amorphous InGaZnO4 of low density (5.53 g/cm³), O atom (of a hydroxyl; neighbours In at 2.12 Å (which has 6 O), In at 2.23 Å (5 O), In at 2.58 Å (5 O); H at 0.978 Å; 0.98 Å from the defect) at interstitial H (charge -1; as a hydroxyl; nearest metals Ga at 2.4 Å, In at 2.6 Å, In at 2.7 Å, Ga at 2.7 Å and Ga at 2.9 Å) by r2SCAN ΔSCF (remark: a learned potential made the glass; metals trap two of the electrons, and in HSE06 such forms are almost never as stable as charge +1; without the cell's charged background, about 0.2 eV higher per unit of positive charge) → O 1s BE shift vs. mean O BE of the defect-free film 0.63 eV